Compound; System; Theory; Ge–Cl distance of the newly created bond at the product geometry [Å]
Ge(111) surface with each topmost Ge atom bonded to one H atom; etch step (*Ge)GeHCl2 → *GeCl + GeHCl(g) (GeHCl leaving), cell area 1.25 nm²; r2SCAN+rVV10; 2.20